Calculated properties

When the reaction N2H4* → 2 NH2* on Ru(0001) precovered with 1.3 dmpd per nm² (1.59 nm² cell, dmpd: 2,4-dimethylpentadienyl) is calculated with optB88-vdW//rev-vdW-DF2 (remark: the same calculation in rev-vdW-DF2 missed its lab check on clean surfaces' barriers; the clean surface's cell may differ in width), the transition-state destabilisation relative to the clean surface, both energies referenced to the gas (positive = less stable) is 0.28 eV.
We ran r2SCAN ΔSCF on r2SCAN+rVV10 geometries on a Cl atom (bonded to Cl, and to Al of the surface) of intact adsorbed Cl2 on amorphous Al2O3 with 7.2 F per nm² (coverage 0.90 per nm²) (remark: its lab check passed, but had no case like this; one small patch, and a learned potential made the glass; the surface is metastable, as it has a lower form; less sure, as electrons probably drifted into a level that the hole pulls down) and found that its Cl 2p3/2 core ionization energy (relative to the vacuum level of the surface with no adsorbate, calibrated using one experimental peak) is 207.86 eV.